Q: What does HSE06 give for the V_In× defect (4-fold site) in In₆Ag₃Ba₂ in P31m (33-atom cell)?
A: The mean density of states in a window of roughly ±0.4 eV centred on E_F is 0.439 states/eV per atom.

Task: estimate the r2SCAN result for the Ta_Ge× defect in AlTa₄Ge in I422 (24-atom cell).
Answer: mean density of states in a window of roughly ±0.4 eV centred on E_F 0.661 states/eV per atom